DFT results

When GaRu2Y2 (Immm, No. 71) is calculated with r2SCAN, the average Bader volume of Y is 15.7 Å3, the average Bader volume of Ru is 24.9 Å3 and the average Bader volume of Ga is 18.8 Å3.

When USrTl2F8 (Pmmm, No. 47) is calculated with r2SCAN+U, the average Bader volume of Tl is 29.3 Å3, the average Bader volume of Sr is 17.1 Å3, the average Bader volume of U is 16.3 Å3 and the average Bader volume of F is 15.2 Å3.

We ran r2SCAN on AcCs3As2O6 (P-3m1, No. 164) and found that its average Bader volume of Cs is 35.4 Å3, its average Bader volume of Ac is 21.6 Å3, its average Bader volume of As is 23.3 Å3 and its average Bader volume of O is 16.3 Å3.

When Ta6LiO15 (Pmc21, No. 26) is calculated with r2SCAN, the average Bader volume of Li is 3.5 Å3, the average Bader volume of Ta is 10.7 Å3 and the average Bader volume of O is 14.8 Å3.

When AuNi2Mn (P4/mmm, No. 123) is calculated with r2SCAN, the average Bader volume of Mn is 10.4 Å3, the average Bader volume of Ni is 11.7 Å3 and the average Bader volume of Au is 18.3 Å3.

When MnCo2 (C2/m) is calculated with r2SCAN, the average Bader volume of Mn is 11.4 Å3 and the average Bader volume of Co is 12.1 Å3.

When RhBa6As2Cl3 (C2/m, No. 12) is calculated with r2SCAN+rVV10, the average Bader volume of Ba is 29.8 Å3, the average Bader volume of Rh is 38.4 Å3, the average Bader volume of As is 44.9 Å3 and the average Bader volume of Cl is 36.4 Å3.

When K2Cd2S3O12 (P212121, No. 19) is calculated with r2SCAN, the average Bader volume of K is 19.6 Å3, the average Bader volume of Cd is 14.4 Å3, the average Bader volume of S is 3.5 Å3 and the average Bader volume of O is 15.7 Å3.